First-principles data

Task: estimate the PET-OMat-S (machine-learned potential) result for cubic lanthanum aluminate [Pm-3m, No. 221] (uniaxially strained by +1% along [001]).
Answer: energy difference ΔE with respect to the unstrained lattice 0.845 meV/atom and stress along the uniaxial loading direction (positive for tension) 2.449 GPa

Q: What does Stillinger-Weber (force field) give for ordered CdS₀.₂₅Se₀.₂₅Te₀.₅ [Pm, No. 6] (-1.5% equibiaxial strain in (001))?
A: The energy difference ΔE with respect to the unstrained lattice is 3.854 meV/atom and the direction-averaged in-plane stress σ_ip (positive for tension) is -1.397 GPa.

Task: estimate the PET-OMat-S (machine-learned potential) result for In₆AlP₅As₂ [R3m, No. 160] (+1.5% equibiaxial strain in (0001)).
Answer: energy difference ΔE with respect to the unstrained lattice 4.439 meV/atom and direction-averaged in-plane stress σ_ip (positive for tension) 1.769 GPa

Q: What does MACE-MPA-0 (machine-learned potential) give for Hf2GeSiO8 [I-4] (+2% biaxial strain in the (100) plane, other dimensions held)?
A: The energy difference ΔE with respect to the unstrained lattice is 12.03 meV/atom and the direction-averaged in-plane stress σ_ip (positive for tension) is 8.860 GPa.

Task: estimate the PET-OMAD-S (machine-learned potential) result for HfWTi₂Si₄ [Pm, No. 6] (uniaxially strained by -1% along [010]).
Answer: energy difference ΔE with respect to the unstrained lattice 0.897 meV/atom and stress along the uniaxial loading direction (positive for tension) -1.549 GPa

Task: estimate the SevenNet-0 (machine-learned potential) result for Ag₃CuNi₂Sn₂ [P-4m2, No. 115] (-0.8% equibiaxial strain in (001)).
Answer: energy difference ΔE with respect to the unstrained lattice 0.448 meV/atom and direction-averaged in-plane stress σ_ip (positive for tension) -0.579 GPa

Task: estimate the DFT-PBE result for K₆Si₂O₇ [P2₁/c, No. 14] (+1.5% equibiaxial strain in (100)).
Answer: energy difference ΔE with respect to the unstrained lattice 1.639 meV/atom and direction-averaged in-plane stress σ_ip (positive for tension) 1.111 GPa

Task: estimate the PET-MAD-S 1.6 (machine-learned potential) result for BaSrTa2O6 [Amm2] (+2.4% uniaxial strain along [100]).
Answer: energy difference ΔE with respect to the unstrained lattice 5.081 meV/atom and stress along the uniaxial loading direction (positive for tension) 5.089 GPa

Task: estimate the DFT-PBE result for In₃V₃N₈ [Pm, No. 6] (+1.2% equibiaxial strain in (001)).
Answer: energy difference ΔE with respect to the unstrained lattice 1.988 meV/atom and direction-averaged in-plane stress σ_ip (positive for tension) 1.855 GPa

Q: What does DFT (LDA) give for chromium trioxide (CrO₃) [Ama2, No. 40] (under uniaxial strain of +1.5% in the [001] direction, other dimensions fixed)?
A: The energy difference ΔE with respect to the unstrained lattice is 0.259 meV/atom and the stress along the uniaxial loading direction (positive for tension) is 0.402 GPa.

Q: What does PET-MAD-S 1.6 (machine-learned potential) give for a sheet of Mo2SSe3 (-0.8% biaxial strain in its plane)?
A: The energy difference ΔE with respect to the unstrained lattice is 1.652 meV/atom and the average in-plane stress σ_2D (+ tensile, − compressive) is -1.079 N/m.

Q: What does SevenNet-0 (machine-learned potential) give for ordered Sr₀.₅Ba₀.₅RuO₃ [Fm-3m, No. 225] (-3% equibiaxial strain in (001))?
A: The energy difference ΔE with respect to the unstrained lattice is 14.24 meV/atom and the direction-averaged in-plane stress σ_ip (positive for tension) is -6.274 GPa.

Task: estimate the DFT-PBE result for TiGeSi [F222, No. 22] (uniaxially strained by -3% along [001]) (remark: doubtful).
Answer: energy difference ΔE with respect to the unstrained lattice 15.13 meV/atom

Task: estimate the MACE-MPA-0 (machine-learned potential) result for cementite-type tricobalt carbide (uniaxially strained by -1.2% along [100]).
Answer: energy difference ΔE with respect to the unstrained lattice 1.090 meV/atom and stress along the uniaxial loading direction (positive for tension) -3.305 GPa

Q: What does GFN1-xTB (tight binding) give for In₄NP₃ [R3m, No. 160] (uniaxially strained by -1% along [1-100])?
A: The energy difference ΔE with respect to the unstrained lattice is 0.604 meV/atom and the stress along the uniaxial loading direction (positive for tension) is -0.694 GPa.

Task: estimate the PET-OMat-S (machine-learned potential) result for Ce₂GaSb₄As [I4mm, No. 107] (ε_biax = -3.6% in the (001) plane, all other strains zero).
Answer: energy difference ΔE with respect to the unstrained lattice 35.13 meV/atom and direction-averaged in-plane stress σ_ip (positive for tension) -6.886 GPa

Task: estimate the Tersoff (force field) result for Si₁₁C [Pm, No. 6] (+1% equibiaxial strain in (001)).
Answer: energy difference ΔE with respect to the unstrained lattice 2.416 meV/atom and direction-averaged in-plane stress σ_ip (positive for tension) 2.171 GPa

Q: What does SevenNet-l3i5 (machine-learned potential) give for InGaCuO₄ [R3m, No. 160] (uniaxially strained by -1% along [0001])?
A: The energy difference ΔE with respect to the unstrained lattice is 0.248 meV/atom and the stress along the uniaxial loading direction (positive for tension) is -0.688 GPa.

Task: estimate the rigid-ion Morse (force field) result for ZrTiO4 [Pmn21] (+2% uniaxial strain along [100]).
Answer: energy difference ΔE with respect to the unstrained lattice 4.943 meV/atom and stress along the uniaxial loading direction (positive for tension) 4.043 GPa

Q: What does DFT (LDA) give for GeBiSbTe₄ [P2, No. 3] (+2.4% equibiaxial strain in (001))?
A: The energy difference ΔE with respect to the unstrained lattice is 5.536 meV/atom and the direction-averaged in-plane stress σ_ip (positive for tension) is 1.119 GPa.

Task: estimate the DFT-PBE result for Cs₆OBr₄ [R-3c, No. 167] (+1.6% equibiaxial strain in (0001)).
Answer: energy difference ΔE with respect to the unstrained lattice 1.193 meV/atom and direction-averaged in-plane stress σ_ip (positive for tension) 0.270 GPa

Task: estimate the r2SCAN+D3(BJ) result for Pt₃TeSe₅ [P3m1, No. 156] (+0.8% equibiaxial strain in (0001)).
Answer: energy difference ΔE with respect to the unstrained lattice 1.521 meV/atom and direction-averaged in-plane stress σ_ip (positive for tension) 1.287 GPa

Q: What does vdW-DF2 give for SrCuSb [P6₃/mmc, No. 194] (+1% equibiaxial strain in (0001))?
A: The energy difference ΔE with respect to the unstrained lattice is 1.994 meV/atom and the direction-averaged in-plane stress σ_ip (positive for tension) is 1.089 GPa.

Q: What does DFT-PBE give for NiAuSn₈ [C222, No. 21] (uniaxially strained by +3% along [001]) (remark: doubtful)?
A: The energy difference ΔE with respect to the unstrained lattice is 5.901 meV/atom.